Simulation summary

Calculations on an As dangling bond (backed by one Al, one Ga and one In) with added S near the interface of Al2O3 on As-terminated In0.5Ga0.5As(001) (depth 0.8 Å in In0.5Ga0.5As from interface 2, between its lower As-terminated (001) face and Al2O3) with DFT-r2SCAN (remark: one site in one model; the carrier is trapped on other atoms nearby; the site was built around H, so may be tight; a lower structure may be missing; the passivant also bonds to other atoms; not checked against measurements) yield an energy gain on capture of a free S atom (positive if bound) without change of the charge state 0 of 3.68 eV. Calculations on an O vacancy with added S near the interface of amorphous HfO2 on amorphous In2O3 (6.5 Å into the amorphous In2O3 from interface 1) with DFT-r2SCAN (remark: one site in one model; not checked against measurements) yield an energy gain on capture of a free S atom (positive if bound) without change of the charge state 0 of 4.89 eV.